Calculated properties

At the SevenNet-l3i5 (machine-learned potential) level, Bi replacing Si in Mg2SiO4 (P-3m1) (1 out of 6) shows a substitution energy E_sub of 7.29 eV.
According to r²SCAN+SOC, Ge replacing Si in TiNb2Si2 (P4/mbm) (1 out of 12) has a substitution energy E_sub of 0.54 eV.
At the SevenNet-l3i5 (machine-learned potential) level, O replacing N (site 1 of 2) in Zr3CN2 (P-6m2) (1 out of 12) shows a substitution energy E_sub of -1.90 eV.
At the r²SCAN+D4 level, Sb replacing Hg in Cd5HgSeTe5 (P3m1) (1 out of 4) (remark: doubtful: it includes the strain energy of another functional's geometry) shows a substitution energy E_sub of 1.70 eV.
At the DFT-LDA level, S replacing O (site 1 of 9) in TiO (Pm) (1 out of 18) (remark: doubtful: it includes the strain energy of another functional's geometry) shows a substitution energy E_sub of 5.03 eV.
According to HSE06 hybrid DFT, Cl replacing S (site 3 of 3) in Cd3S2Te (Fdd2) (1 out of 8) (remark: doubtful: it includes the strain energy of another functional's geometry) has a substitution energy E_sub of 0.85 eV.
At the BEEF-vdW level, Pt substituting for Au in Sc3NiAu2 (P4/mmm) (1 in 8) (remark: doubtful: it includes the strain energy of another functional's geometry) shows a substitution energy E_sub of -0.94 eV.
According to MACE-MPA-0+D3(BJ) (machine-learned potential), Li substituting for Cd in CdSe (Fm-3m) (1 in 16) has a substitution energy E_sub of -0.60 eV.
At the DFT (PBEsol) level, In replacing Hg (next to 2 Cl) in K2Hg2SO3Cl4 (P2_1/m) (1 out of 4) shows a substitution energy E_sub of -0.44 eV.
According to HSE06 hybrid DFT, Pb replacing Bi in YBiO3 (C2/c) (1 out of 8) has a substitution energy E_sub of 1.59 eV.
According to r2SCAN meta-GGA, In replacing Ru in RuSn2 (I4/mcm) (1 out of 8) has a substitution energy E_sub of 0.51 eV.
At the rVV10 level, Pt substituting for Ta (13-fold site) in Ta2Se (P4/nmm) (1 in 16) shows a substitution energy E_sub of -0.17 eV.
At the HSE06 hybrid DFT level, As substituting for Sn in Pd6SnBi2 (Cm) (1 in 4) (remark: doubtful) shows a substitution energy E_sub of 1.21 eV.
At the optB88-vdW level, Cd replacing Bi (site 3 of 4) in Bi4Ta2O11 (P-1) (1 out of 8) (remark: doubtful: it includes the strain energy of another functional's geometry) shows a substitution energy E_sub of 0.82 eV.
According to HSE06 hybrid DFT, B replacing N in Ba3CrN3 (P6_3/m) (1 out of 12) has a substitution energy E_sub of 3.67 eV.
At the r²SCAN+rVV10 level, Ti replacing Pd in TaPd2 (Immm) (1 out of 18) (remark: doubtful: it includes the strain energy of another functional's geometry) shows a substitution energy E_sub of 1.09 eV.
According to r²SCAN+D3(BJ), Na replacing Nb (site 1 of 2) in triclinic NbS3 (1 out of 8) has a substitution energy E_sub of 2.16 eV.
According to r2SCAN meta-GGA, Sb replacing In (site 3 of 3) in Pt3In2 (P6_3/mmc) (1 out of 16) has a substitution energy E_sub of 0.69 eV.
At the r2SCAN meta-GGA level, Hf replacing Nb in defect pyrochlore KNbO3 (1 out of 8) (remark: doubtful) shows a substitution energy E_sub of 0.63 eV.
At the DFT (PBEsol) level, Cu replacing Pd (site 1 of 4) in MnPd9Ag2 (P4/mmm) (1 out of 18) shows a substitution energy E_sub of 0.01 eV.
At the HSE06 hybrid DFT level, Ta substituting for V (site 1 of 2) in monoclinic InVO4 (C2/m) (1 in 4) shows a substitution energy E_sub of -1.20 eV.
At the HSE06 hybrid DFT level, Co replacing Ni in PtNiCu2 (I4/mmm) (1 out of 8) (remark: doubtful: the cells may be in different spin or electronic states, so their differences needn't come from the stated change) shows a substitution energy E_sub of -4.53 eV.
According to r2SCAN meta-GGA, Si replacing N (next to 3 Mg, 1 Ti and 2 Zr) in Mg2ZrTiN4 (P2/m) (1 out of 16) has a substitution energy E_sub of 7.32 eV.
According to r2SCAN meta-GGA, P replacing C in LaPt2B2C (I4/mmm) (1 out of 5) has a substitution energy E_sub of 0.78 eV.
According to DFT (PBEsol), Au replacing Pt in LaIrPtGa2 (Cmme) (1 out of 6) has a substitution energy E_sub of 0.76 eV.
At the r²SCAN+D3(BJ) level, Zr replacing Ti (next to 3 Se and 3 Te) in Ti2Pd3Te8Se2 (P3m1) (1 out of 6) shows a substitution energy E_sub of -0.90 eV.
At the r²SCAN+SOC level, Sb replacing Si (next to 6 Ni and 2 Si) in PtNi3Si4 (P2_1/m) (1 out of 16) (remark: doubtful: it includes the strain energy of another functional's geometry) shows a substitution energy E_sub of 1.37 eV.
According to LAK, In replacing Pb in AgPb2ClBr4 (C2/m) (1 out of 6) (remark: doubtful: it includes the strain energy of another functional's geometry) has a substitution energy E_sub of 1.10 eV.
According to r2SCAN meta-GGA, Cl replacing Se in ordered WS1.5Se0.5 (P3m1) (1 out of 4) (remark: doubtful: it includes the strain energy of another functional's geometry) has a substitution energy E_sub of 1.01 eV.
According to HSE06 hybrid DFT, Ag substituting for Ti (8-fold site) in Ti5Si3 (P63/mcm) (1 in 30) has a substitution energy E_sub of 2.87 eV.
At the DFT-LDA level, Mg replacing In (site 2 of 2) in In2Ga6AsSb7 (P1) (1 out of 6) shows a substitution energy E_sub of -0.06 eV.
According to MS-B86bl, Ru replacing Co in Co2AlSi2 (P-3m1) (1 out of 12) (remark: doubtful: it includes the strain energy of another functional's geometry) has a substitution energy E_sub of 0.50 eV.